{"compound": "amorphous InGaZnO4 with 6.9 OH groups/nm²", "system": "C atom (in C12H29N3Ta; bonded to 3 H and C; one of 7 alike) of the adsorbed product of the step O-H* + Ta(NtBu)(NEt2)3 → O-Ta(NtBu)(NEt2)2* + HNEt2, 0.86 nm⁻² coverage", "method": "PBEsol ΔSCF on r2SCAN+rVV10 geometries", "remark": "its lab check passed, but had no case like this; one small patch, and a learned potential made the glass; the surface is metastable, as it has a lower form; the product may have lower forms", "core-level C 1s binding energy (from the vacuum level of the adsorbate-free surface, calibrated to one measured line) [eV]": 289.23}
{"compound": "ordered ZnSe0.25S0.75", "space_group": "P-43m", "system": "P interstitial (P_i), ordered phase of the alloy", "method": "r2SCAN with HSE06 band edges", "remark": "a lower state may be missing; an unsure finite-size correction; a charge may not be stable; the host's gap may be too narrow", "transition level above valence band (+3/+2) [eV]": 0.39, "transition level below conduction band (+3/+2) [eV]": 2.64}
{"compound": "pristine AlN(10-10)", "system": "ordered monolayer of the alcohol C10H5F17O (R-OH → RO* + H*, R = 1H,1H,2H,2H-perfluorodecyl, H* on a surface anion), molecules packed at 2.59 per nm², 2 to a cell", "method": "rev-vdW-DF2", "remark": "not checked against measurements", "reaction energy per molecule (from the uncoated surface and the gas, negative if favourable) [eV]": -3.93, "reaction energy per area (from the uncoated surface and the gas, negative if favourable) [eV/nm²]": -10.2}
{"compound": "reaction HF* → F* + H* on Si-terminated PtSi(011) (axes b < a < c) precovered with 5.7 F per nm²", "system": "surface cell area 1.58 nm²", "method": "harmonic transition-state theory on rev-vdW-DF2", "remark": "this method missed its lab check on clean surfaces' barriers; the surface itself rearranges; the layer rearranges into a lower form than its reference; an adsorbed state may be short-lived; counts from the reactant's rearranged layer; the top may be too high, as its layer is in a higher form than the reactant's", "log10 of the backward rate constant in s⁻¹ (300 °C, per site at unit coverages)": -0.2}
{"compound": "amorphous In2O3", "system": "O atom (bonded to 4 In; 3.18 Å from the defect) at interstitial H (charge -1; as a hydroxyl; nearest metals In at 2.3 Å, In at 2.7 Å, In at 2.7 Å, In at 2.8 Å and In at 3.1 Å)", "method": "r2SCAN", "remark": "such values missed their lab check; a learned potential made the glass; it may ionize in a larger cell; metals trap two of the electrons, and in HSE06 such forms are almost never as stable as charge +1; includes a lasting rearrangement of the glass", "quadrupole coupling C_Q of ¹⁷O [MHz]": 4.63, "field-gradient asymmetry η": 0.37}
{"compound": "α-cristobalite SiO2(101) surface with 4.9 single silanols/nm²", "system": "etch step (*O)3SiCl + HF(g) + H2O(g) → (*O)3SiF + HCl(g) + H2O(g) (HF replacing Cl, with H2O as the proton's relay), 1.63 nm² surface cell", "method": "transition-state theory on r2SCAN+rVV10", "remark": "this method missed its lab check on barriers", "log10 of the rate constant of crossing the barrier in s⁻¹ (from the adsorbed state, 25 °C)": -5.8, "log10 of the rate constant of crossing the barrier in s⁻¹ (from the adsorbed state, 600 °C)": 6.0}
{"compound": "hydrogen interstitial (H_i) in amorphous In-Zn oxide with In:Zn = 2:1", "system": "168-atom model no. 4, E_F = E_CBM, chemical potential from ½H2", "method": "DD-PBE0", "remark": "a learned potential made the glass; the activation energy is too high, to judge by measurements", "lowest formation energy plus long-range migration barrier (charge +1) [eV]": -0.15}
{"compound": "planar-constrained hexagonal h-GaN with 6.25% of the cations replaced by Mg and 2.08% by Mo", "system": "stress-free, Ga44Mg3MoN48 SQS supercell, one configuration", "method": "r2SCAN", "remark": "not checked against measurements", "lattice constant a [Å]": 3.322, "lattice constant c [Å]": 4.709}
{"compound": "amorphous GaZnO_x (Ga/Zn = 1/2)", "system": "O atom (neighbours Zn at 1.91 Å (which has 4 O), Zn at 1.96 Å (3 O), Zn at 2.00 Å (4 O), Zn at 2.14 Å (4 O); 2.91 Å from the defect) at an O vacancy (charge +2; the missing O was bonded to 3 Zn; nearest metals Zn at 1.8 Å, Zn at 1.9 Å, Ga at 3.0 Å, Ga at 3.1 Å and Ga at 3.2 Å), spectral broadening 1 eV, measured ZnO peak used as the energy calibration standard", "method": "LAK with a full core hole on r2SCAN geometries", "remark": "such values missed their lab check; a learned potential made the glass; includes a lasting rearrangement of the glass", "onset of the O K-edge absorption (where the cross-section reaches 0.25 Mb) [eV]": 531.81, "centroid of the O K-edge absorption (over 528 to 548 eV) [eV]": 538.57, "peak energy of the O K-edge absorption (1st of 4 peaks) [eV]": 534.2, "peak energy of the O K-edge absorption (2nd of 4 peaks) [eV]": 537.9, "peak energy of the O K-edge absorption (3rd of 4 peaks) [eV]": 541.9, "peak energy of the O K-edge absorption (4th of 4 peaks) [eV]": 544.7}
{"compound": "hydrogen interstitial (H_i) in amorphous Sn-Zn oxide with Sn:Zn = 2:1", "system": "charge state -1, H forms a hydroxyl on an O with two Sn neighbours (2.09, 2.14 Å), nearest other O 1.77 Å from H", "method": "r2SCAN", "remark": "a learned potential made the glass; this method's wavenumbers just missed their lab check", "harmonic O-H stretch wavenumber [cm-1]": 3142, "O-H bond length [Å]": 0.995, "Bader charge of H [e]": 0.63}
{"compound": "barium-doped Hf0.5Zr0.5O2 in the polar Pca2_1 phase, Ba on 6.25% of cation sites with compensating V_O on 3.12% of O sites", "system": "(001) film under +2% biaxial strain, one quasirandom Hf15Zr15Ba2O62 supercell, lowest of the unconstrained polarization-reversal paths found, 32 f.u. reversed", "method": "r2SCAN", "remark": "not checked against measurements", "switching barrier [meV per formula unit]": 29.9}
{"compound": "supported Sb_6 cluster on SiC(0001) (4H polytype, one terminal H on every top Si site)", "system": "most stable configuration found, no reaction with the surface", "method": "rev-vdW-DF2", "remark": "the same calculation in r2SCAN+rVV10 missed its lab check; rests on an intact structure that is metastable against reacting with the surface", "binding energy per atom against isolated adatoms (positive if bound) [eV]": 2.32, "energy to detach one atom as an isolated adatom [eV]": 2.86}
{"compound": "freestanding ZrO2 membrane with (010) faces and 6 cation layers, derived from the polar oIII polymorph (Pca2_1)", "system": "c is the polar axis, 2×1 cell, bare, 2 Y substituting Zr plus 1 missing O per 54 Å² cell, in the film's middle layers", "method": "LDA on r2SCAN+rVV10 geometries", "remark": "not checked against measurements; the doped film is only metastable; includes a rearrangement of a face", "solution energy (taking up bixbyite Y2O3 and giving off monoclinic ZrO2) [eV per Y]": -0.231, "magnitude of the change on doping in the vacuum-level step [eV]": 0.09}
{"compound": "bare RuAl(110)", "system": "ordered monolayer of the carboxylic acid C19H38O2 (R-COOH → RCOO* + ½ H2, R = octadecyl), 3.19 molecules per nm², 2 per cell", "method": "BEEF-vdW on rev-vdW-DF2 geometries", "remark": "this kind of calculation missed its lab check; r2SCAN+rVV10's magnetism here may be an artefact; such changes were mostly too negative", "change in work function on coating [eV]": -0.96}
{"compound": "an isolated pair of neutral Re and Os atoms", "system": "lowest electronic state found, relative to the separate atoms", "method": "scalar-relativistic r2SCAN", "remark": "not checked against measurements", "interaction energy (1 Å apart) [eV]": 283.8}
{"compound": "aqueous [Rh(C3H4N2)(OH)(H2O)4]²⁺ ion", "system": "octahedral, singlet, ligand bound by 1 ring N, protonated at ring N; ligand, in any protonation state: imidazole", "method": "B3LYP-D4/C-PCM with no outer waters", "O-H bond length of the most positive H [Å]": 0.975, "zero-point energy [kJ/mol]": 500.4, "coordination number of Rh": 6}
{"compound": "gaseous Ga(allyl)Me2", "system": "name: (allyl)dimethylgallium", "method": "binary-encounter-Bethe (BEB) theory on G0W0 levels//ωB97X-D3(BJ)", "remark": "not checked against measurements", "electron energy at the peak of the ionization cross section [eV]": 72}
{"compound": "GB diffusion of Ti in fcc Al, Σ9 (221)[1-10] symmetric tilt boundary", "method": "r2SCAN", "remark": "this method missed its lab check", "migration barrier of the pair of substitutional Ti and a vacancy on Al sites (along [1-10]) [eV]": 1.29, "migration barrier of the pair of substitutional Ti and a vacancy on Al sites (along [11-4]) [eV]": 1.29, "migration barrier of the Ti interstitial or interstitialcy (along [1-10]) [eV]": 0.80, "migration barrier of the Ti interstitial or interstitialcy (along [11-4]) [eV]": 1.14}
{"compound": "α-quartz GeO2", "space_group": "P3121", "system": "Mg on Ge's site, charge +2, spin 2, about C1 symmetry, nucleus: Ge with 4 O at 1.72 to 1.82 Å, 3.42 Å from the atom with the most spin", "method": "r2SCAN on HSE06 geometries", "remark": "a lower, rearranged state exists; the ground state is unsure; the isotropic part lacks core polarization", "isotropic ⁷³Ge hyperfine coupling a [MHz]": 4.47, "axial ⁷³Ge hyperfine coupling b (A∥ = a + 2b) [MHz]": 0.10}
{"compound": "zinc-blende GaAs", "space_group": "F-43m", "system": "O on As's site next to Si on Ga's site, charge -1, spin 1/2, about Cs symmetry, nucleus: Si with 1 O at 1.60 Å and 3 As at 2.37 to 2.50 Å, part of the defect, 3.8 Å from the atom with the most spin", "method": "DD-PBE0 on HSE06 geometries", "remark": "this charge is never the stable one; rough, as it's sensitive to the k-mesh; the isotropic part lacks core polarization", "isotropic ²⁹Si hyperfine coupling a [MHz]": 0.23, "axial ²⁹Si hyperfine coupling b (A∥ = a + 2b) [MHz]": 0.14}
{"compound": "P-4m2 InAlP2 doped with 1.4×10²¹ cm⁻³ Cd (12.5% of the In sites)", "system": "ordered alloy, periodic dopants in charge state q = 0, undoped lattice parameters from r2SCAN, w/o SOC", "method": "TASK on r2SCAN geometries", "remark": "the same calculation in HSE06 missed its lab check; the band edge that is followed isn't the host's outermost in this method", "computed change in the band gap (undoped host with as many holes in jellium) [eV]": 0.064}
{"compound": "amorphous InGaZnO_x (In/Ga/Zn molar ratio 1/2/1)", "system": "O atom (bonded to 1 In, 1 Ga and 1 Zn; 3.68 Å from the defect) at an O vacancy holding two H (charge 0; as two H on metals; the missing O was bonded to 2 Ga and 1 Zn; nearest metals Ga at 1.7 Å, Zn at 2.6 Å, Ga at 2.6 Å, Ga at 3.1 Å and Ga at 3.1 Å)", "method": "r2SCAN", "remark": "such values missed their lab check; a learned potential made the glass; includes a lasting rearrangement of the glass", "quadrupole coupling C_Q of ¹⁷O [MHz]": 6.31, "field-gradient asymmetry η": 0.31}
{"compound": "anatase titanium dioxide", "system": "Sc incorporated on the Ti sublattice (Sc_Ti), total magnetic moment 0 μB for q = +1 and 1 μB for q = 0", "method": "DD-r2SCAN", "remark": "the same atoms are lower as another defect; the spin is unsure; may be a broken-symmetry spin state; the host also self-traps holes; such values missed their lab check", "vertical photoionization energy (hole release from charge +1) [eV]": 2.37}
{"compound": "amorphous In-Ga-Zn oxide (In:Ga:Zn = 2:1:3)", "system": "Zn atom (bonded to 4 O at 1.86 to 2.03 Å), defect-free, quenched sample 3", "method": "r2SCAN", "remark": "such values missed their lab check; a learned potential made the glass", "quadrupole coupling C_Q of ⁶⁷Zn [MHz]": 25.1, "field-gradient asymmetry η": 0.85}
{"compound": "Mo(N(CH3)2)4* → Mo(CH3NCH2)(N(CH3)2)3* + H* over Mo(321) at 5.4 preadsorbed CH3 per nm²", "system": "surface cell area 1.67 nm²", "method": "r2SCAN+rVV10//rev-vdW-DF2", "remark": "the same calculation in rev-vdW-DF2 missed its lab check on clean surfaces' barriers; the layer rearranges into a higher form than its reference, and a lower one may exist; the search may have missed a lower arrangement of the layer", "activation barrier from the adsorbed reactant [eV]": 0.70, "energy of the transition state relative to the gas-phase reactant [eV]": -1.87, "energy of the transition state less that on the clean surface, both relative to the gas [eV]": 2.40}
{"compound": "gas-phase dissociative ionization e⁻ + MgCp2(NH3) → MgCp2⁺ + NH3 + 2 e⁻", "method": "PBE0-D3(BJ)//ωB97X-D3(BJ)", "remark": "not checked against measurements", "thermochemical threshold energy at 0 K [eV]": 8.16}
{"compound": "gas-phase abstraction Ru(C2H5)Cp(CO)2 + Br → Ru(CH3CH)Cp(CO)2 + HBr", "method": "collision-limit rate theory on ωB97M-V//ωB97X-D3(BJ)", "remark": "not checked against measurements; no saddle was found, and the real rate may be far lower", "log10 of an upper bound on the reaction probability per collision (100 °C, high-pressure limit)": -4.5, "log10 of an upper bound on the reaction probability per collision (200 °C, high-pressure limit)": -3.1, "log10 of an upper bound on the reaction probability per collision (300 °C, high-pressure limit)": -2.2, "log10 of an upper bound on the reaction probability per collision (400 °C, high-pressure limit)": -1.6}
{"compound": "Si dangling bond (backed by two O and one Si) with added SH near the interface of SiO2 on Si(001) (model 2)", "system": "at a depth of 0.9 Å in amorphous SiO2 from interface 1", "method": "HSE06", "remark": "one site in one model; the defect moves or rebonds away from this site; the site was built around H, so may be tight; a lower structure may be missing; its depth differs with its charge; not checked against measurements", "binding energy (positive if bound) relative to a free SH radical (Fermi level at the VBM of Si) [eV]": 1.62, "binding energy (positive if bound) relative to a free SH radical (Fermi level at mid-gap of Si) [eV]": 2.18, "binding energy (positive if bound) relative to a free SH radical (Fermi level at the CBM of Si) [eV]": 2.75}
{"compound": "amorphous InGaZnO_x (In/Ga/Zn molar ratio 5/1/6)", "system": "O atom (bonded to 1 In and 3 Zn at 1.88 to 2.18 Å), sample 5, generated by quenching, no defect introduced", "method": "HSE06 on r2SCAN geometries", "remark": "such values missed their lab check; a learned potential made the glass", "quadrupole coupling C_Q of ¹⁷O [MHz]": 1.53}
{"compound": "vapor-phase conversion of RuCl2(CO)2 into RuH(OH)Cl2(CO)2 via H2O oxidative addition", "method": "transition-state theory with Eckart tunneling on ωB97M-V//ωB97X-D3(BJ)", "remark": "this method missed its lab check on rates; may be far slower at low pressure; the pair may be trapped as a complex", "log10 of the reaction probability per collision (100 °C, high-pressure limit)": -22.1, "log10 of the reaction probability per collision (200 °C, high-pressure limit)": -18.3, "log10 of the reaction probability per collision (300 °C, high-pressure limit)": -15.9, "log10 of the reaction probability per collision (400 °C, high-pressure limit)": -14.1}
{"compound": "p(2×2)-O/Ir(111) (0.25 ML, fcc hollow)", "system": "surface Ir atom (bonded to 9 Ir, and to C of the adsorbate; 1.2 Å below the adsorbate-free surface's top heavy atom) beside intact adsorbed CpH, 0.98 nm⁻² coverage", "method": "r2SCAN on r2SCAN+rVV10 geometries", "remark": "a bond of the surface opens", "Bader charge of Ir (ground state) [e]": 0.10, "Bader charge of Ir (with the core hole, counting its charge) [e]": -0.09}
{"compound": "gas-phase silylation Mo((CH3)3CN)2Cl2 + Si2H6 → Mo((CH3)3CN)2(SiH3)Cl + SiH3Cl", "method": "ωB97M-V//ωB97X-D3(BJ)", "remark": "not checked against measurements", "reaction enthalpy at 298 K [kJ/mol]": -1.7, "Gibbs energy of reaction at 100 °C and 1 bar [kJ/mol]": -3.3, "Gibbs energy of reaction at 200 °C and 1 bar [kJ/mol]": -3.5, "Gibbs energy of reaction at 300 °C and 1 bar [kJ/mol]": -3.6, "Gibbs energy of reaction at 400 °C and 1 bar [kJ/mol]": -3.5}